Simulation summary

When Pd5Cd [C2/m] is calculated with DFT-r2SCAN, the mean atomic volume is 15.5 A^3/atom.

When ordered Cs0.5Rb0.5KPtTe2 [C2] ((010) in-plane biaxial strain of +0.5%) is calculated with DFT-HSE06, the calculated band gap is 1.65 eV.

When TiRh4In3 [I4/mmm] is calculated with MACE-MPA-0 (machine-learned potential) (remark: doubtful: it relaxed to a cell whose proportions differ from the given one's by over 8%), the elastic stiffness coefficient c44 is 75.22 GPa, the Poisson's ratio (Voigt–Reuss–Hill average) is 0.401, the longitudinal sound speed in the polycrystalline material is 4.030 km s⁻¹, the S-wave velocity of the polycrystalline material is 1.636 km s⁻¹ and the Debye temperature Θ_D from the average sound velocity is 216.6 K.

We ran GW (G0W0@r2SCAN) on a 2D slab of ordered Hf0.25Zr0.25Ti0.5Se2 and found that its calculated band gap is 0.98 eV.